crystal & space group & method & enthalpy of formation [eV per atom] \\
\hline
BeCdHgS3 & P3m1 & PBEsol & -0.52 \\
trigonal C2HfSc3Sn2 & P3m1, #156 & r2SCAN & -0.86 \\